Computed values

Formula	Symmetry	Method	Bulk elastic modulus [GPa]
YLiPo₂	R3̄m	PBEsol	33